Hf4VRuN4 [Cm, monoclinic] | r²SCAN | average of the 3 shortest interatomic distances from the Ru site: 2.133 angstrom